Calculated properties

Calculations on a Si atom (bonded to 2 N at 1.78 to 1.82 Å and 2 C at 1.92 to 1.95 Å; 2.5 Å from the defect's centre; 1.3 Å into the 4H-SiC from the interface at the C face (000-1) of 4H-SiC) at an O vacancy (charge 0; 0.6 Å into the amorphous SiO2 from the interface at the C face (000-1) of 4H-SiC) in a stack of nitrided SiO2 on the polar faces of 4H-SiC with r²SCAN ΔSCF on HSE06 geometries (remark: atoms' shifts narrowly missed their lab check; one small model of the interface; a lower structure may be missing; the frozen core made Si's shifts 12% too large in test molecules) yield a Si 2p core-level shift (CLS) referenced to the same atom in the defect-free cell of 0.33 eV.